Simulation summary

BiSbTe3 in R3m, sheet, 1 layer by PBE+D3(BJ) => electron affinity 4.22 eV
MnSSe in P2/m by LDA => volume per atom 17.0 Å3/atom
NiPdSi in P31m, neutral Ni-on-Pd antisite, 27-atom cell, from the pure elements by LDA => defect formation enthalpy ΔHf 0.41 eV
ordered Ta0.25Nb0.75As0.5P0.5 in Pmm2 by PBE => near-Fermi-level density of states (DOS, window half-width ≈ 0.4 eV) 0.238 states/eV per atom
Pd3Rb2Se4 in Fddd, (0 1 0)-oriented surface, 5.5 Å film by PBEsol => γ_surf 0.72 J m-2
rutile SnO2 in P42/mnm, N substituting for O, under -0.8% of biaxial strain in the (001) plane, 1 in 16 by PBEsol => substitution energy E_sub 4.59 eV
zinc(II) sulfide in P3m1, Cl dopant on a S site (site 8 of 8), 12.5% Cl by RPBE (remark: doubtful) => net magnetic moment of the simulation cell (spin only) 0.225 μ_B, max. atomic spin moment ms 0.074 μ_B
InCdNiLi in F-43m, (1 1 0)-oriented surface, 6.8 Å film by PBE => electron work function 4.00 eV
Mo2WTa2 in Fmmm, (0 1 0)-oriented surface, 9.1 Å film by PBEsol => γ_surf 2.94 J m-2
ordered Ge0.75Si0.25 in P-4m2, (1 0 0)-oriented surface, 13.9 Å film, hydrogen-capped by PBEsol => z_max − z_min of the non-H nuclei in the slab 11.91 angstrom, minimum pair distance r_min (H atoms omitted) 2.393 angstrom
Cd2Zn3S4Se in R3m by PBE => hole conductivity effective mass (directional harmonic mean) 0.334 m_0, G_VRH 23.31 GPa, VRH Young's modulus 61.79 GPa, single-crystal elastic constant C11 90.37 GPa, single-crystal elastic constant C12 44.20 GPa
Ti2NCl in P-6m2, O dopant on a N site, 1 in 9 by LDA (remark: doubtful: it includes the strain energy of another functional's geometry) => substitution energy E_sub -1.40 eV
lithium metaaluminate in P4_12_12, (0 0 1)-oriented surface, 9.4 Å film by revPBE+D3(BJ) => electron affinity 2.27 eV
PdRb2C2 in P-3m1, (11-20)-oriented surface, 5.3 Å film by r2SCAN => valence band maximum below the vacuum level 1.42 eV
ordered Sn0.5Si0.5O2 in Pc by PBEsol => compression modulus 13 GPa
Si4Ge3C in P3m1 by r2SCAN => volume per atom 18.4 Å3/atom